Simulation summary

Na3SbO(PO4)2 (P212121) / r2SCAN shifted to the HSE06 gap / RI (long-wavelength limit): 1.58 / ε∞: 2.51 / optical constant n at 589 nm: 1.60 / birefringence Δn at long wavelengths: 0.021 / birefringence at 589 nm: 0.022 / Abbe number Vd: 54
Tl3USn2S6 (C2/m) / r2SCAN+rVV10 shifted to the HSE06 gap / RI (long-wavelength limit): 3.08 / ε∞: 9.50 / optical constant n at 589 nm: 3.63 / birefringence Δn at long wavelengths: 0.156 / birefringence at 589 nm: 0.226 / direct absorption onset at α = 1 μm⁻¹: 1.84 eV
IIrO₆Tl (P312) / r2SCAN shifted to the HSE06 gap / RI (long-wavelength limit): 2.39 / ε∞: 5.71 / optical constant n at 589 nm: 2.21 / birefringence Δn at long wavelengths: 0.393 / birefringence at 589 nm: 0.226 / direct absorption onset at α = 1 μm⁻¹: 1.58 eV
CuMgAuO4 (Imma) / r2SCAN shifted to the HSE06 gap / RI (long-wavelength limit): 2.21 / ε∞: 4.89 / optical constant n at 589 nm: 2.31 / birefringence Δn at long wavelengths: 0.589 / birefringence at 589 nm: 0.751 / direct absorption onset at α = 1 μm⁻¹: 1.93 eV